CdZn2S3 [P3m1], Cu substituting for Cd, 1 in 4 / PBEsol+D3 (remark: doubtful: it includes the strain energy of another functional's geometry) / substitutional energy: 1.0 eV
Li3Ag [Fm-3m] / WC (remark: doubtful: it includes the strain energy of another functional's geometry) / ΔH_mix from the Im-3m end members Li and Ag: -144.5 meV per atom
cristobalite silicon dioxide [P4_12_12], substitutional boron impurity at the silicon site (B_Si), 1 in 8 / SCAN / total spin magnetic moment of the cell: 1 μ_B / maximum local spin moment: 0.224 μ_B
ordered InAs0.5Sb0.5 [P3m1] / PBEsol / ΔEf: -0.1 eV/atom
kesterite Cu2ZnGeTe4, under +0.8% of biaxial strain in the (001) plane / HSE06 (remark: doubtful) / calculated largest Eg near the Fermi energy: 0.314 eV / calculated energy of the lowest unoccupied state relative to the highest occupied state: 0.314 eV
ordered Sn0.75Si0.25C [P-43m] / PET-MAD-S 1.6 (machine-learned potential) / polycrystalline shear modulus in the Voigt-Reuss-Hill approximation: 103.7 GPa / E_VRH: 255.7 GPa / maximum phonon frequency at Γ (simulation cell): 686.2 1/cm / formation energy referenced to the F-43m phases of SnC and SiC: 75.02 meV per atom / Poisson's ratio (Voigt–Reuss–Hill average): 0.233 / Vickers hardness HV from an empirical formula: 15.66 GPa
hafnium orthosilicate (HfSiO4) [F-43m], (110) slab, 11.7 Å film / r²SCAN / valence band maximum below the vacuum level: 5.6 eV
antiperovskite Ti3TlN, neutral vacancy on the nitrogen sublattice (V_N), 35-atom cell / PBE / average outward relaxation of the first-neighbor shell around the defect: -0.040 Å / maximum displacement of a host atom from its unrelaxed position: 0.041 Å
hafnium diselenide (HfSe2) [P2_1/c], (001) slab, 9.9 Å film / PBE / valence band maximum below the vacuum level: 5.3 eV
ordered Sn0.375Si0.625 [R3] / r²SCAN / volume: 23 Å^3/atom
NiPt2Fe3 [C2/m] / EAM (force field) / volume: 12 Å^3/atom
Pb2AlGa3O8 [P1] / PBEsol / density: 6.224 g/cm^3 / ⟨dNN⟩: 1.879 Å / a: 5.213 Å / lattice parameter b: 5.341 Å / c: 8.541 Å / average distance between Ga and its 4 nearest neighbours: 1.846 Å